Simulation summary

Ti2SnS6 (space group P-31m) by LAK (remark: doubtful: it includes the strain energy of another functional's geometry) → mixing energy relative to SnS2 and TiS2 in the P-3m1 structure 59.47 meV atom⁻¹
TiSn2S6 (space group P-31m) by r2SCAN+D3(BJ) (remark: doubtful: the cell and its end members may not have kept one structure) → mixing energy relative to SnS2 and TiS2 in the P-3m1 structure 76.99 meV atom⁻¹